DFT results

When the vacancy–manganese complex (Vac(Ga)–Mn(Ga)) in gallium nitride (GaN) (charge -2, spin 3/2, about Cs symmetry, nucleus: Ga with 4 N at 1.92 to 1.96 Å, 3.17 Å from the atom with the most spin, mean of 2 alike) is calculated with HSE06 hybrid DFT (remark: may be spin-contaminated), the CQ(⁶⁹Ga) is 15.6 MHz, the nuclear quadrupole coupling asymmetry η is 0.42, the net spin within the atom's Voronoi cell is 0.014 electrons, the s-orbital spin population in the atom's PAW sphere is 0.008 electrons, the site-projected net spin of p character (PAW sphere) is 0.013 electrons and the Nd↑ − Nd↓ in the atom's PAW sphere is -0.004 electrons. When a tellurium-on-oxygen substitution (Te(O)) in β-gallium oxide (space group C2/m) (charge +1, spin 1/2, on the O site with 3 Ga at a mean 1.91 Å, about Cs symmetry, nucleus: Ga with 5 O at 1.90 to 2.14 Å and 1 Te at 2.53 Å, 2.53 Å from the atom with the most spin, mean of 2 alike) is calculated with HSE06 hybrid DFT (remark: this charge is never the stable one), the CQ(⁶⁹Ga) is -20.3 MHz, the nuclear quadrupole coupling asymmetry η is 0.43, the net spin within the atom's Voronoi cell is 0.018 electrons, the s-orbital spin population in the atom's PAW sphere is 0.002 electrons, the site-projected net spin of p character (PAW sphere) is 0.003 electrons and the Nd↑ − Nd↓ in the atom's PAW sphere is 0.004 electrons.